| formula | system | functional | remark | result |
|---|---|---|---|---|
| H-elimination step cyclo[C(CH2CH3)CH2CH2CH2CH]* → cyclo[C(CH2CH3)CH2CH2CHCH]* + H* on a NiSi(111) slab with Ni/Si termination | - | rev-vdW-DF2 | not checked against measurements | reaction energy for separately adsorbed reactants and products -0.64 eV |
| clean Mo(110) | reaction MoO2Cl2 → MoOCl2* + O* at a full inhibitor layer of N,N-dimethylaniline (bound by PhNMe2 → C8H10N* + ½ H2; 2.0 per nm²), 1.54 nm² cell | rev-vdW-DF2//r2SCAN+rVV10 | not checked against measurements | energy change of reaction from isolated reactants to adsorbed products -2.16 eV |
| F-terminated amorphous HfO2 (6.7 F nm⁻²) | reaction SiMe3(NMe2) → SiMe3* + NMe2* (SiMe3(NMe2) = (dimethylamino)trimethylsilane), 1.19 nm² cell | optB88-vdW//r2SCAN+rVV10 | not checked against measurements; one patch of a glass that a learned potential made; the slab has a lower form | energy change of reaction from isolated reactants to adsorbed products -1.23 eV |
| dimerized Si(100)-(2×1) surface saturated with one H atom per dimer atom | reaction Si-H* + Mo(C6H6)2 → Si-Mo(C6H6)(C6H6·H)*, 1.18 nm² cell | rev-vdW-DF2//r2SCAN+rVV10 | not checked against measurements; a structure isn't fully relaxed | energy change of reaction from isolated reactants to adsorbed products -0.34 eV |
| *SiHI3 → *SiI3 + *H on NbSi2(10-12) (Si-terminated) | - | rev-vdW-DF2 | not checked against measurements; an adsorbate has partly split | reaction energy for separately adsorbed reactants and products -0.34 eV |
| NH2/NH-terminated amorphous Si3N4 (4.3 NH2/nm², 4.3 NH/nm²) | reaction [C2H3O2]* + Hf(MeCp)2Me(OMe) → Me* + [C2H3O2]Hf(MeCp)2(OMe) (Hf(MeCp)2Me(OMe) = methoxo(methyl)bis(methylcyclopentadienyl)hafnium) at a full inhibitor layer of acetic acid (bound by AcOH + NH2* → C2H3O2* + NH3; 4.3 per nm²), 1.16 nm² cell | r2SCAN+rVV10 | not checked against measurements; its edge-sharing tetrahedra may be unusually reactive; one patch of a glass that a learned potential made; the slab has a lower form | energy change of reaction from isolated reactants to adsorbed products -0.45 eV |
| surface reaction CH3CNCH_ads → CH2CNCH_ads + H_ads on IrAl(110), Al/Ir termination | - | r2SCAN+rVV10//rev-vdW-DF2 | not checked against measurements | reaction energy for separately adsorbed reactants and products 0.17 eV |
| clean Ru(0001) | reaction CoCp(CO)2 → Co(C5H5)(CO)* + CO* (CoCp(CO)2 = dicarbonyl(cyclopentadienyl)cobalt), 1.01 nm² cell | r2SCAN+rVV10 | not checked against measurements | energy change of reaction from isolated reactants to adsorbed products -4.20 eV |
| the reaction Ni(tmeda)(CH3)Cl* + H* → Ni(tmeda)Cl* + CH4* on Al/Ni-terminated NiAl(110) | tmeda: tetramethylethylenediamine | RPBE//rev-vdW-DF2 | this method puts whole depositions too far uphill; a bond is so stretched that an adsorbate may be little more than its pieces | reaction energy for separately adsorbed reactants and products -1.38 eV |
| H/Si(001)-(2×1) | reaction H* + H* → H2(g) (recombinative desorption) at neighbouring atoms of two dimers in one row (Ge-H and Ge-H), 2.36 nm² cell | RPBE//r2SCAN+rVV10 | not checked against measurements | reaction energy to the separated products 1.39 eV; E_rxn, adsorbed final state, no desorption 1.43 eV; E_des (product) -0.04 eV |
| reaction Ru(EtCp)* → Ru(cyclo[C(CHCH3)CHCHCHCH])* + H* on Ru/Si-terminated CsCl-type RuSi(110) | - | r2SCAN+rVV10//rev-vdW-DF2 | this method puts whole depositions too far uphill | reaction energy for separately adsorbed reactants and products 0.53 eV |
| amorphous SiO2 surface bearing 4.1 OH groups per nm² | reaction O-H* + Hf(MeCp)2Me2 → O-Hf(MeCp)2Me* + CH4 (Hf(MeCp)2Me2 = dimethylbis(methylcyclopentadienyl)hafnium) at a full inhibitor layer of acetic acid (bound by AcOH + OH* → C2H3O2* + H2O; 3.4 per nm²), less one molecule per cell,, 1.45 nm² cell | ωB97M-V//r2SCAN+rVV10 | not checked against measurements; one patch of a glass that a learned potential made; the separated products may be too high; the slab has a lower form | overall energy change of reaction from isolated reactants to isolated products -2.20 eV |
| the reaction OSiO* → SiO* + O* on Al/Rh-terminated RhAl(110) | - | RPBE//rev-vdW-DF2 | not checked against measurements | reaction energy for separately adsorbed reactants and products 0.64 eV |
| the reaction SiCl2N(CH3)2* → N(CH3)2* + SiCl2* on Si-terminated C49-TiSi2(021) (axes a < c < b) | - | optB88-vdW//rev-vdW-DF2 | not checked against measurements | reaction energy for separately adsorbed reactants and products -0.31 eV |
| bare TiN(100) surface | reaction Hf(NEtMe)4 → C12H31HfN4* + H* (by C-H scission, on the surface's metal atoms; Hf(NEtMe)4 = tetrakis(ethylmethylamido)hafnium), 1.16 nm² cell | optB88-vdW//r2SCAN+rVV10 | not checked against measurements | energy change of reaction from isolated reactants to adsorbed products -2.13 eV |
| the reaction SiBrCH3* → SiCH3* + Br* on Si-terminated hexagonal MoSi2(10-11) | - | rev-vdW-DF2 | not checked against measurements; the surface itself rearranges | reaction energy for separately adsorbed reactants and products -0.55 eV |
| the reaction MoF5* + SiH3* → MoF4* + SiH3F* on Si-terminated Mo3Si(110) | - | RPBE//rev-vdW-DF2 | this method puts whole depositions too far uphill; a bond is so stretched that an adsorbate may be little more than its pieces | reaction energy for separately adsorbed reactants and products -1.26 eV |
| Hf2Si2O5N2 in the amorphous state | reaction Si-N + HF → Si-F + H-N of one molecule with one Si-N bond, mean over 2 typical bonds | PBE0-D3(BJ) on r2SCAN+rVV10 geometries | the same calculation in r2SCAN+rVV10 missed its lab check on reaction energies; a learned potential made the glass; the search is unsure in glasses with a metal; many such bonds gave no path; at some sites the attacked bond doesn't fully break | reaction energy ΔE referenced to the isolated molecule and the bare glass, negative if favorable -0.36 eV |
| dissociation of adsorbed PF2O into adsorbed PFO and F on Rh(111) | - | RPBE//rev-vdW-DF2 | not checked against measurements | reaction energy for separately adsorbed reactants and products 0.69 eV |
| reaction SiH4* + Cl* → SiH3* + HCl* on Co/Si-terminated CoSi(100) precovered with 8.5 Cl per nm² | 1.17 nm² cell | r2SCAN+rVV10//rev-vdW-DF2 | not checked against measurements; the surface itself rearranges; the layer rearranges into a higher form than its reference, and a lower one may exist; the slab's lower magnetic state isn't used | reaction energy for separately adsorbed reactants and products -0.39 eV |
| the reaction RuH(PF3)2* → Ru(PF3)2* + H* on Al-terminated RuAl(100) | - | RPBE//rev-vdW-DF2 | this method puts whole depositions too far uphill | reaction energy for separately adsorbed reactants and products 0.27 eV |
| elementary step CuO(hfac)* → hfac* + CuO* over Cu(111) | hfac: hexafluoroacetylacetonate | optB88-vdW//rev-vdW-DF2 | this method puts whole depositions too far uphill | reaction energy for separately adsorbed reactants and products 0.91 eV |
| clean W(110) | reaction Hf(OiPr)4 → Hf(OiPr)3* + OiPr* (Hf(OiPr)4 = tetraisopropoxohafnium) at a full inhibitor layer of butanethiol (bound by BuSH → C4H9* + S* + ½ H2; 2.7 per nm²), less one molecule per cell,, 1.48 nm² cell | rev-vdW-DF2//r2SCAN+rVV10 | not checked against measurements; the inhibitors move aside, over an unknown barrier | energy change of reaction from isolated reactants to adsorbed products -1.08 eV |
| CC(O)O* → CO2* + C* on Ir(111) | - | optB88-vdW//rev-vdW-DF2 | not checked against measurements | reaction energy for separately adsorbed reactants and products -0.26 eV |